First-principles data

* B4Ba2Pd5 [C2/m], Ga_B center (9-fold site), 1 in every 12 substituted: HISS density of states N(E) averaged over approximately E_F ± 0.4 eV 0.220 states/eV per atom
* CaSe2Y [P4/mmm]: vdW-DF-cx density of states N(E) averaged over approximately E_F ± 0.4 eV 0.309 states/eV per atom
* Co4FeNb [F-43m], neutral Fe_Nb center, cell size N_atoms = 24: GGA-PBEsol density of states N(E) averaged over approximately E_F ± 0.4 eV 1.271 states/eV per atom, near-E_F spin polarization -51.63 %, net μ_spin per cell 32.42 μB, largest local magnetic moment (spin contribution) 2.807 μB
* Se5Sr4Y [I4/m]: r2SCAN+SOC density of states N(E) averaged over approximately E_F ± 0.4 eV 0.270 states/eV per atom
* BaMoSbO6 [P312], neutral Ba interstitial, 27-atom cell: r²SCAN density of states N(E) averaged over approximately E_F ± 0.4 eV 0.290 states/eV per atom
* epsilon-Al8Fe5: GGA-PBEsol density of states N(E) averaged over approximately E_F ± 0.4 eV 0.545 states/eV per atom, near-E_F spin polarization -50.51 %, largest local magnetic moment (spin contribution) 1.797 μB
* Ca2IrPd3Sn4 [P-4m2], In substituting for Sn (site 1 of 3), 1 in 16: r²SCAN density of states N(E) averaged over approximately E_F ± 0.4 eV 0.436 states/eV per atom
* Al4NiRu3 [I4/mmm]: HSE density of states N(E) averaged over approximately E_F ± 0.4 eV 0.300 states/eV per atom
* Ag2GaGeSr [I4mm], Zn_Ag center, 1 in every 10 substituted: r²SCAN density of states N(E) averaged over approximately E_F ± 0.4 eV 0.360 states/eV per atom
* Co6Ga5Ge [Cmmm], neutral V_Co center (next to 6 Co, 7 Ga and 1 Ge), cell size N_atoms = 36: r2SCAN+rVV10 density of states N(E) averaged over approximately E_F ± 0.4 eV 0.449 states/eV per atom, near-E_F spin polarization 17.98 %, net μ_spin per cell 7.887 μB, largest local magnetic moment (spin contribution) 0.836 μB
* Ge6Si3C [Cm], Sn substituting for Ge (site 3 of 6), 1 in 18: GGA-PBEsol (remark: doubtful: it relaxed to a cell whose proportions differ from the given one's by over 8%) density of states N(E) averaged over approximately E_F ± 0.4 eV 0.083 states/eV per atom
* Ga3GdPd2 [P6/mmm]: HSE density of states N(E) averaged over approximately E_F ± 0.4 eV 0.322 states/eV per atom, near-E_F spin polarization -3.73 %, Hill shear modulus 63.70 GPa, E_Hill 161.9 GPa, elastic constant C11 191.8 GPa, elastic constant C12 66.54 GPa
* americium oxychloride (AmOCl) [P4/nmm], I_Cl center, 1 in every 8 substituted: OFR2 (remark: doubtful) density of states N(E) averaged over approximately E_F ± 0.4 eV 1.327 states/eV per atom, near-E_F spin polarization 100 %
* CoSiZr [Pnma], Ti_Zr center, 1 in every 8 substituted: r2SCAN+rVV10 density of states N(E) averaged over approximately E_F ± 0.4 eV 0.657 states/eV per atom
* Hf4Se10Ta [C2/m], neutral H_i center, cell size N_atoms = 30: HSE06+D3(BJ) density of states N(E) averaged over approximately E_F ± 0.4 eV 0.160 states/eV per atom
* Fe4MnNi [P-1], neutral V_Fe center (next to 9 Fe, 1 Mn and 2 Ni), cell size N_atoms = 36: GGA-PBEsol (remark: doubtful) density of states N(E) averaged over approximately E_F ± 0.4 eV 1.289 states/eV per atom, near-E_F spin polarization 1.85 %, net μ_spin per cell 8.656 μB, largest local magnetic moment (spin contribution) 2.317 μB